Simulation summary

According to LDA+U+SOC, tetragonal Ag2MnSiS4 [I-42m, no. 121] has a net magnetic moment μ of 0.62 μB per atom.

According to PBEsol, tetragonal Mn3CuIn4 [I4/mmm, no. 139] (remark: not the ground state) has a net magnetic moment μ of 1.11 μB per atom.

According to r2SCAN, hexagonal CrPdP [P-62m, no. 189] has a net magnetic moment μ of 1.06 μB per atom.

At the r2SCAN level, a (10-10) film of Ti6SnSb2 (~12 Å thick, indexed on the ordered crystal's axes, outermost Ti replaced by Zr) (remark: doubtful: the cells may be in different spin or electronic states, so their differences needn't come from the stated change) shows a net magnetic moment μ of 0.24 μB per atom.

According to HISS, a (001) film of Co3PtNi2 (around 10 angstroms thick, outermost cobalt swapped out for iron) (remark: doubtful: the run may have ended in a false, metastable or unconverged electronic or spin state) has a net magnetic moment μ of 1.60 μB per atom.

At the LDA level, trigonal RuI3 [P-31m, no. 162] shows a net magnetic moment μ of 0.00 μB per atom.

At the r2SCAN+rVV10 level, the tetragonal FePdP (100) surface [P4/nmm, no. 129] (5.4 Å thick film) shows a net magnetic moment μ of 0.78 μB per atom.

At the HSE06 level, trigonal BaTaRhO6 [P312, no. 149] shows a net magnetic moment μ of 0.22 μB per atom.

At the PBEsol level, rhombohedral MnHfF6 [R-3, no. 148] shows a net magnetic moment μ of 0.62 μB per atom.

At the r2SCAN+rVV10 level, the tetragonal MnAuAg (110) surface [I4mm, no. 107] (9.4 Å thick film) shows a net magnetic moment μ of 1.49 μB per atom.

At the PBEsol level, V2Co2PtNi3 [I4mm] shows a net magnetic moment μ of 0.60 μB per atom.

At the HSE06 level, the clinopyroxene MnGeO3 (001) surface (10.3 Å thick film) (remark: not the ground state) shows a net magnetic moment μ of 1.00 μB per atom.

According to r2SCAN, Ti2MnSe6 [C2/m] has a net magnetic moment μ of 0.34 μB per atom.

According to BEEF-vdW, Fe2Co2PtNi [P-3m1] has a net magnetic moment μ of 1.62 μB per atom.

At the r2SCAN level, the tetragonal IrPt4Ni5 (110) surface [P4/mmm, no. 123] (7.6 Å thick film) shows a net magnetic moment μ of 0.71 μB per atom.

According to vdW-DF-C09, a sheet of Mg2MnCl6 [C2/m] (1 layer) has a net magnetic moment μ of 0.56 μB per atom.

According to r2SCAN, Ta2MnCuPt12 [I4/mmm] has a net magnetic moment μ of 0.31 μB per atom.

According to HSE06, the tetragonal Hf5MoFe4 (110) surface [P4/mmm, no. 123] (6.6 Å thick film) has a net magnetic moment μ of 0.72 μB per atom.

At the r2SCAN+rVV10 level, monoclinic CoAgCu [C2/m, no. 12] shows a net magnetic moment μ of 0.61 μB per atom.

According to PBEsol, the cubic Eu2RuH6 (110) surface [Fm-3m, no. 225] (5.2 Å thick film) has a net magnetic moment μ of 1.56 μB per atom.

According to OFR2, cubic MnCo2Al [Fm-3m, no. 225] has a net magnetic moment μ of 1.00 μB per atom. When it is measured, the saturation moment per atom is 1 μB.

At the LDA level, a sheet of hexagonal VSe2 [P-6m2, no. 187] (3 monolayers) shows a net magnetic moment μ of 0.25 μB per atom.

At the PBEsol level, the tetragonal Fe4Pt3Ni (110) surface [P4/mmm, no. 123] (5.6 Å thick film) shows a net magnetic moment μ of 1.75 μB per atom.

At the PBEsol+SOC level, the (10-11) surface of Ce2O2S [P-3m1] (12.1 Å film) shows a net magnetic moment μ of 0.38 μB per atom.